Within DFT-PBEsol, NaCl-type LiI is found to have a clamped-ion dielectric permittivity ε(∞) of 4.34. In experiments on it, the electronic permittivity is 3.8.